DFT results

formula; symmetry; theory; result; expt.
Pt2IrRh; I-4m2, #119; r2SCAN; ⟨ε2^inter⟩ (800–2500 nm) 109; -
Lu2W3O12 (lutetium tungstate); C2/c, #15; r2SCAN shifted to the HSE06 gap; "absorption threshold for vertical transitions at α = 1 μm⁻¹ 5.39 eV; computed onset–gap separation (E_onset − E_gap) 0.15 eV; absorption threshold for vertical transitions at α = 10 μm⁻¹ 5.58 eV; 589 nm absorption coefficient due to k-conserving transitions 0.00 per μm; maximum theoretical PV efficiency for a 0.5-micrometer-thick absorber (direct absorption only) 0.0 %"; -
Bi3O4Cl; C2/c; HSE06; "computed Eg^dir 3.63 eV; computed band gap including spin-orbit coupling 3.36 eV; computed direct gap Eg,dir with spin-orbit coupling included 3.36 eV"; optical gap 2.79 eV (powder, indirect)
Pt3RhSi4; Pm, #6; r2SCAN; "C44 112 GPa; C55 110 GPa; C66 75.2 GPa; C15 1.3 GPa; C25 0.3 GPa; C35 0.5 GPa"; -
V2SmRb3O8; P-3m1, #164; r2SCAN shifted to the HSE06 gap; "ordinary refractive index at 589 nm 1.84; refractive index at 589 nm for light polarized along c 1.89"; -
NbHfGeC; P-3m1, #164; r2SCAN; "imaginary dielectric function ε2 (interband only) at 3 eV 16; imaginary dielectric function ε2 (interband only) at 5 eV 11"; -
YBi3V4O16; C222; r2SCAN shifted to the HSE06 gap; "na(589 nm) 2.48; index of refraction for b-polarized light (589 nm) 2.22; refractive index at 589 nm for light polarized along c 2.23"; -
CaHf2N3; P63/mmc; r2SCAN; "C11 429 GPa; C12 106 GPa; C13 89.9 GPa; C33 420 GPa; C44 125 GPa"; -
Pt2Mg5; Ibam, #72; r2SCAN; electronic density of states at the Fermi level N(EF) 0.38 per eV per atom; -
Fe2PbF8; I-42m, #121; r2SCAN+U shifted to the HSE06 gap; "RI (long-wavelength limit) 1.68; electronic part of the relative permittivity (εel) 2.83; n at 589 nm 1.72; long-wavelength birefringence 0.012; refractive-index anisotropy at 589 nm 0.012; Abbe number 29"; -
VMn3Ir12; P4/mmm; r2SCAN; "ωp 4.84 eV; Fermi-surface rms average of vF 3.89 ×10⁵ m/s; λ × ρ0 9.06 ×10⁻¹⁶ Ω m²; ωp,min 3.79 eV; maximum plasma frequency 5.28 eV; ρ × λ (best axis) 7.75 ×10⁻¹⁶ Ω m²"; -
Sr3PbTe4; P4/mmm; r2SCAN+rVV10; splitting of the top two valence bands 0.46 eV; -
W2AcYN6; C2/c, #15; r2SCAN; ΔHf -1.24 eV per atom; -
Pt2Si; I4/mmm; r2SCAN; "real permittivity ε′ at 633 nm -6.5; imaginary part of the relative permittivity at 633 nm 18"; -
NiC2O4 (nickelous oxalate); P21/c, #14; r2SCAN+U shifted to the HSE06 gap; "refractive index n for 589 nm light polarised almost normal to the a–b plane 1.71; index of refraction for b-polarized light (589 nm) 1.73; refractive index at 589 nm in a direction 5° from the a axis 2.04"; -
TlLiNa2F6; P21/c, #14; r2SCAN; volume per atom 12.5 Å3/atom; -
MgCa2N; R-3m, #166; r2SCAN; electronic density of states at the Fermi level N(EF) 0.31 per eV per atom; -
HfEuS3; Pnma, #62; r2SCAN; "occupation n_5d per Eu atom 1.4; occupation n_4f per Eu atom 6.9; VBM-referenced center of mass of the occupied Eu 4f partial DOS -0.10 eV; occupation n_5d per Hf atom 2.6; occupation n_3p per S atom 4.7; VBM-referenced center of mass of the occupied S 3p partial DOS -3.88 eV"; -
Ti4C2BiSb; P-6m2, #187; r2SCAN; "colour parameter L* 76; redness (a*) 4; yellowness (b*) 10; chroma in the CIE L*a*b* colour space 11"; -
Ga2Zn; I4/mmm, #139; r2SCAN; "imaginary dielectric function ε2 (interband only) at 3 eV 4.9; imaginary dielectric function ε2 (interband only) at 5 eV 0.98"; -
SnSbO2Br; Cmcm, #63; r2SCAN; "electron effective mass along the c axis 0.27 mₑ; electron effective mass along [100] 0.31 mₑ; effective mass of electrons along the crystallographic b axis 0.60 mₑ"; -
Ta3SeI7; P63mc, #186; r2SCAN+rVV10; volume per atom 30.9 Å3/atom; -
LaB6 (lanthanum hexaboride); Pm-3m, #221; r2SCAN; ΔHf -0.63 eV per atom; formation enthalpy -0.592 eV/atom (cubic hexaboride)
Sn2Rh2Ba2N; C2/m, #12; r2SCAN; "⟨q_Bader⟩(Ba) 1.30 e; ⟨q_Bader⟩(Rh) -0.62 e; ⟨q_Bader⟩(Sn) -0.10 e; ⟨q_Bader⟩(N) -1.17 e"; -